Simulation summary

a-Se₀.₅₈Ge₀.₁₄Si₀.₁₄S₀.₁₄ | r2SCAN with HSE06's shift (remark: a learned potential made the glass) | refractive index at 1550 nm: 2.188